First-principles data

## Sc3Zr2In4 [C2/m, no. 12]
r2SCAN results
shear modulus G: 33.8 GPa
E-modulus: 88.9 GPa
Poisson's ratio: 0.32
D_calc: 6.35 g cm⁻³
bulk modulus of elasticity: 80.3 GPa
A^U: 5.9

## Ti8Au2C3N3 [P-3m1, no. 164]
r2SCAN results
shear modulus G: 118 GPa
E-modulus: 301 GPa
Poisson's ratio: 0.27
D_calc: 7.59 g cm⁻³
bulk modulus of elasticity: 217 GPa
A^U: 0.29

## Sc2CoAgSn2 [P3m1, no. 156]
r2SCAN results
shear modulus G: 43.9 GPa
E-modulus: 112 GPa
Poisson's ratio: 0.27
D_calc: 6.82 g cm⁻³
bulk modulus of elasticity: 79.4 GPa
A^U: 0.50

## CrV2Te4 [Cm, no. 8]
r2SCAN results
shear modulus G: 34.6 GPa
E-modulus: 86.1 GPa
Poisson's ratio: 0.25
D_calc: 6.35 g cm⁻³
bulk modulus of elasticity: 55.8 GPa
A^U: 0.32

## Sc3RuAl3Si2 [P-62m, no. 189]
r2SCAN results
shear modulus G: 85.2 GPa
E-modulus: 206 GPa
Poisson's ratio: 0.21
D_calc: 4.04 g cm⁻³
bulk modulus of elasticity: 117 GPa
A^U: 0.18

## Gd2Re3B6 [C2/c, no. 15]
r2SCAN results
shear modulus G: 133 GPa
E-modulus: 335 GPa
Poisson's ratio: 0.26
D_calc: 11.7 g cm⁻³
bulk modulus of elasticity: 230 GPa
A^U: 0.14

## Sr2SnO2Se2 [C2/m, no. 12]
r2SCAN results
shear modulus G: 28.6 GPa
E-modulus: 73.4 GPa
Poisson's ratio: 0.29
D_calc: 5.33 g cm⁻³
bulk modulus of elasticity: 56.3 GPa
A^U: 0.80

## LaCuGe2 [Cmcm]
r2SCAN results
shear modulus G: 46.9 GPa
E-modulus: 119 GPa
Poisson's ratio: 0.27
D_calc: 7.17 g cm⁻³
bulk modulus of elasticity: 86.9 GPa
A^U: 0.49

## PdPt3S4 [P42/m, no. 84]
r2SCAN results
shear modulus G: 50.2 GPa
E-modulus: 136 GPa
Poisson's ratio: 0.35
D_calc: 9.92 g cm⁻³
bulk modulus of elasticity: 155 GPa
A^U: 0.47

## NaSr2IO6 [P21/c]
r2SCAN results
shear modulus G: 46.8 GPa
E-modulus: 117 GPa
Poisson's ratio: 0.26
D_calc: 5.14 g cm⁻³
bulk modulus of elasticity: 79.0 GPa
A^U: 0.26

## Ca3Ga2Sn2 [Immm, no. 71]
r2SCAN results
shear modulus G: 30.3 GPa
E-modulus: 74.4 GPa
Poisson's ratio: 0.23
D_calc: 4.32 g cm⁻³
bulk modulus of elasticity: 44.7 GPa
A^U: 0.58

## SrLa2Ga4 [Immm, no. 71]
r2SCAN results
shear modulus G: 30.0 GPa
E-modulus: 75.1 GPa
Poisson's ratio: 0.25
D_calc: 5.66 g cm⁻³
bulk modulus of elasticity: 50.1 GPa
A^U: 0.25

## Zr2NbMoC4 [R3m]
r2SCAN results
shear modulus G: 189 GPa
E-modulus: 461 GPa
Poisson's ratio: 0.22
D_calc: 7.35 g cm⁻³
bulk modulus of elasticity: 277 GPa
A^U: 0.12

## Ir9In5B4 [P-62m, no. 189]
r2SCAN results
shear modulus G: 86.4 GPa
E-modulus: 226 GPa
Poisson's ratio: 0.31
D_calc: 13.9 g cm⁻³
bulk modulus of elasticity: 196 GPa
A^U: 0.31

## CrP2O6 [C2/c, no. 15]
r2SCAN+U results
shear modulus G: 26.4 GPa
E-modulus: 67.1 GPa
Poisson's ratio: 0.27
D_calc: 3.03 g cm⁻³
bulk modulus of elasticity: 38.7 GPa
A^U: 4.5

## Y3PdZn3Ge2 [P-62m, no. 189]
r2SCAN results
shear modulus G: 49.6 GPa
E-modulus: 126 GPa
Poisson's ratio: 0.27
D_calc: 6.74 g cm⁻³
bulk modulus of elasticity: 88.2 GPa
A^U: 1.2